Calculated properties

Task: estimate the r2SCAN+U result for NiO12P4Zn (space group C2/c) (evaluated at temperature T = 600 K).
Answer: phonon frequency at which cumulative κ_lat reaches 50% of the total 58 cm-1 and phonon frequency at which cumulative κ_lat reaches 90% of the total 437 cm-1